DFT results

tetragonal HfSiO4 (space group No. 141), oxygen-site fluorine paired with a silicon-on-hafnium antisite, charge state -1 by r2SCAN (remark: such values missed their lab check; the frozen core may make Si's shifts 10 to 20% too large) -> initial-state Si 2p binding-energy shift from the perfect crystal (one atom 1.3 Å from the defect's centre) -1.66 eV, initial-state Si 2p binding-energy shift from the perfect crystal (one atom 2.9 Å from the defect's centre) 0.32 eV, initial-state Si 2p binding-energy shift from the perfect crystal (one atom 3.0 Å from the defect's centre) -0.80 eV, initial-state Si 2p binding-energy shift from the perfect crystal (one atom 4.0 Å from the defect's centre) -0.79 eV
diamond cubic Si (space group No. 227), substitutional gold paired with substitutional selenium, charge state -1 by r2SCAN (remark: such values missed their lab check; one k-point can split like atoms by about 0.3 eV; the frozen core may make Si's shifts 10 to 20% too large) -> initial-state Si 2p binding-energy shift from the perfect crystal (mean over 2 atoms 3.0 Å from the defect's centre, the lower in value of 2 sorts there) -1.02 eV, initial-state Si 2p binding-energy shift from the perfect crystal (one atom 3.0 Å from the defect's centre, the higher in value of 2 sorts there) -0.97 eV, initial-state Si 2p binding-energy shift from the perfect crystal (mean over 3 atoms 3.1 Å from the defect's centre) 0.64 eV, initial-state Si 2p binding-energy shift from the perfect crystal (mean over 2 atoms 4.0 Å from the defect's centre) -0.08 eV, initial-state Si 2p binding-energy shift from the perfect crystal (mean over 3 atoms 4.8 Å from the defect's centre) -0.49 eV, initial-state Si 2p binding-energy shift from the perfect crystal (mean over 3 atoms 5.0 Å from the defect's centre) -0.05 eV
beta-Si3N4, silicon-site hafnium paired with a vacant nitrogen site, charge q = +3, host site N (CN 3, d(N–Si) = 1.73 Å) by r2SCAN (remark: such values missed their lab check; the frozen core may make Si's shifts 10 to 20% too large) -> initial-state Si 2p binding-energy shift from the perfect crystal (one atom 3.0 Å from the defect's centre) 2.46 eV, initial-state Si 2p binding-energy shift from the perfect crystal (mean over 2 atoms 3.1 Å from the defect's centre, the lower in value of 2 sorts there) 1.23 eV, initial-state Si 2p binding-energy shift from the perfect crystal (one atom 3.1 Å from the defect's centre, the higher in value of 2 sorts there) 2.31 eV
4H-SiC, silicon-site scandium paired with silicon-site titanium, 4H polytype, -1 charge state, Si site with 4 C neighbors at 1.88–1.89 Å by r2SCAN (remark: such values missed their lab check) -> initial-state Si 2p binding-energy shift from the perfect crystal (one atom 4.1 Å from the defect's centre, the lower in value of 2 sorts there) -0.47 eV, initial-state Si 2p binding-energy shift from the perfect crystal (one atom 4.1 Å from the defect's centre, the higher in value of 2 sorts there) -0.26 eV, initial-state Si 2p binding-energy shift from the perfect crystal (one atom 4.6 Å from the defect's centre) -0.32 eV